{"formula": "IrAlO₄", "sg": "No. 109", "xc": "SevenNet-l3i5 (machine-learned potential)", "volume per atom [Å³ per atom]": 10.1}
{"formula": "Sr3Ca2Bi2O2", "sg": "P-4m2", "xc": "vdW-DF3-opt2", "volume per atom [Å³ per atom]": 26.6}
{"formula": "Ag₄Ti₂SeSTe₄", "sg": "No. 8", "xc": "PET-MAD-S 1.6 (machine-learned potential)", "volume per atom [Å³ per atom]": 28.8}
{"formula": "SrLaAl₂Si₂", "sg": "No. 164", "xc": "PET-OMAD-S (machine-learned potential)", "volume per atom [Å³ per atom]": 23.2}